Nb3MnO6 in C2/m; r2SCAN+U; elastic stiffness C11 313 GPa; elastic stiffness C12 134 GPa; elastic stiffness C13 119 GPa; elastic stiffness C22 378 GPa; elastic stiffness C23 127 GPa; elastic stiffness C33 304 GPa
CsHSO4 in P21/c; r²SCAN; elastic stiffness C11 39.4 GPa; elastic stiffness C12 12.3 GPa; elastic stiffness C13 11.1 GPa; elastic stiffness C22 32.4 GPa; elastic stiffness C23 14.6 GPa; elastic stiffness C33 23.8 GPa
Ni3Y2Si5 in Ibam; r²SCAN; elastic stiffness C44 98.8 GPa; elastic stiffness C55 84.0 GPa; elastic stiffness C66 106 GPa
MoNdBO6 in P21/c; r²SCAN; elastic stiffness C44 53.2 GPa; elastic stiffness C55 36.6 GPa; elastic stiffness C66 24.7 GPa; elastic stiffness C15 9.3 GPa; elastic stiffness C25 12.3 GPa; elastic stiffness C35 -2.5 GPa
MnTbSi in Pnma; r²SCAN; elastic stiffness C44 79.2 GPa; elastic stiffness C55 44.5 GPa; elastic stiffness C66 80.8 GPa
C8H15NO2 in P-1; r2SCAN+rVV10; elastic stiffness C45 1.5 GPa; elastic stiffness C46 -1.0 GPa; elastic stiffness C56 1.5 GPa
Cu6Y2Ba4O13 in Fmmm; r²SCAN; elastic stiffness C44 35.8 GPa; elastic stiffness C55 32.2 GPa; elastic stiffness C66 86.3 GPa
Rh2Se in Cmcm; r2SCAN+rVV10; elastic stiffness C11 188 GPa; elastic stiffness C12 25.5 GPa; elastic stiffness C13 108 GPa; elastic stiffness C22 51.2 GPa; elastic stiffness C23 27.2 GPa; elastic stiffness C33 216 GPa
Ni2AuSe3 in P-3m1; r²SCAN; elastic stiffness C11 138 GPa; elastic stiffness C12 50.7 GPa; elastic stiffness C13 57.9 GPa; elastic stiffness C33 99.5 GPa; elastic stiffness C44 14.2 GPa; elastic stiffness C14 7.5 GPa
SnAg2TeSe2 in Cmc21; r2SCAN+rVV10; elastic stiffness C11 60.2 GPa; elastic stiffness C12 38.5 GPa; elastic stiffness C13 36.6 GPa; elastic stiffness C22 62.4 GPa; elastic stiffness C23 38.9 GPa; elastic stiffness C33 77.3 GPa
ReLa2O5 in I4/m; r²SCAN; elastic stiffness C16 -21.2 GPa
AlPd8Mn2 in C2/m; r²SCAN; elastic stiffness C11 254 GPa; elastic stiffness C12 139 GPa; elastic stiffness C13 103 GPa; elastic stiffness C22 202 GPa; elastic stiffness C23 144 GPa; elastic stiffness C33 252 GPa
Pd6NiFe2 in Fmmm; r²SCAN; elastic stiffness C11 238 GPa; elastic stiffness C12 166 GPa; elastic stiffness C13 137 GPa; elastic stiffness C22 232 GPa; elastic stiffness C23 160 GPa; elastic stiffness C33 239 GPa
Sc5TiIn6 in Immm; r²SCAN; elastic stiffness C11 130 GPa; elastic stiffness C12 56.3 GPa; elastic stiffness C13 35.2 GPa; elastic stiffness C22 120 GPa; elastic stiffness C23 55.0 GPa; elastic stiffness C33 130 GPa
Ga8Zn2Mg in C2/m; r²SCAN; elastic stiffness C44 12.2 GPa; elastic stiffness C55 6.6 GPa; elastic stiffness C66 3.7 GPa; elastic stiffness C15 -3.7 GPa; elastic stiffness C25 1.5 GPa; elastic stiffness C35 -5.1 GPa
MgMn2B2O6 in R3; r2SCAN+U; elastic stiffness C15 1.7 GPa
ScO6P in P21/c; r²SCAN; elastic stiffness C44 18.2 GPa; elastic stiffness C55 15.8 GPa; elastic stiffness C66 16.0 GPa; elastic stiffness C15 2.6 GPa; elastic stiffness C25 2.6 GPa; elastic stiffness C35 4.8 GPa
MgPd2In2 in P-3m1; r²SCAN; elastic stiffness C11 138 GPa; elastic stiffness C12 65.9 GPa; elastic stiffness C13 66.0 GPa; elastic stiffness C33 216 GPa; elastic stiffness C44 38.1 GPa; elastic stiffness C14 -2.1 GPa
Ga4AuIrY2 in Amm2; r²SCAN; elastic stiffness C44 49.4 GPa; elastic stiffness C55 61.0 GPa; elastic stiffness C66 88.3 GPa
OsYB2 in Pnma; r²SCAN; elastic stiffness C44 173 GPa; elastic stiffness C55 151 GPa; elastic stiffness C66 104 GPa
RuNiMo in Cmcm; r²SCAN; elastic stiffness C44 113 GPa; elastic stiffness C55 116 GPa; elastic stiffness C66 94.2 GPa
Sc2CoCu in P4/mmm; r²SCAN; elastic stiffness C11 167 GPa; elastic stiffness C12 59.1 GPa; elastic stiffness C13 66.7 GPa; elastic stiffness C33 156 GPa; elastic stiffness C44 53.0 GPa; elastic stiffness C66 54.9 GPa
ZnPt6Ba2B in R-3m; r²SCAN; elastic stiffness C11 125 GPa; elastic stiffness C12 72.8 GPa; elastic stiffness C13 117 GPa; elastic stiffness C33 145 GPa; elastic stiffness C44 38.9 GPa; elastic stiffness C14 -9.9 GPa
VAl2Cl8 in C2/c; r2SCAN+U+rVV10; elastic stiffness C11 27.7 GPa; elastic stiffness C12 10.4 GPa; elastic stiffness C13 10.4 GPa; elastic stiffness C22 14.5 GPa; elastic stiffness C23 6.5 GPa; elastic stiffness C33 27.4 GPa
TlCl2 in I41/a; r2SCAN+rVV10; elastic stiffness C11 27.8 GPa; elastic stiffness C12 19.0 GPa; elastic stiffness C13 15.2 GPa; elastic stiffness C33 25.0 GPa; elastic stiffness C44 5.4 GPa; elastic stiffness C66 7.4 GPa
Fe2YBaO5 in Pmma; r2SCAN+U; elastic stiffness C11 240 GPa; elastic stiffness C12 161 GPa; elastic stiffness C13 68.9 GPa; elastic stiffness C22 263 GPa; elastic stiffness C23 71.4 GPa; elastic stiffness C33 200 GPa
PdSrTe in I41md; r2SCAN+rVV10; elastic stiffness C11 98.1 GPa; elastic stiffness C12 34.1 GPa; elastic stiffness C13 49.3 GPa; elastic stiffness C33 125 GPa; elastic stiffness C44 18.2 GPa; elastic stiffness C66 21.4 GPa
Fe2Sr2BaO6 in I4/mmm; r2SCAN+U; elastic stiffness C11 162 GPa; elastic stiffness C12 116 GPa; elastic stiffness C13 68.1 GPa; elastic stiffness C33 212 GPa; elastic stiffness C44 56.8 GPa; elastic stiffness C66 90.4 GPa
TlAuCl3 in C2/m; r2SCAN+rVV10; elastic stiffness C46 -2.3 GPa
K3O3N in I4cm; r²SCAN; elastic stiffness C11 36.5 GPa; elastic stiffness C12 20.8 GPa; elastic stiffness C13 13.1 GPa; elastic stiffness C33 56.2 GPa; elastic stiffness C44 11.9 GPa; elastic stiffness C66 15.4 GPa
Ge2Te2S in Cmc21; r2SCAN+rVV10 (remark: elastically unstable); elastic stiffness C44 -3.3 GPa; elastic stiffness C55 6.9 GPa; elastic stiffness C66 16.5 GPa
Au4YLa in C2/m; r²SCAN; elastic stiffness C46 -15.2 GPa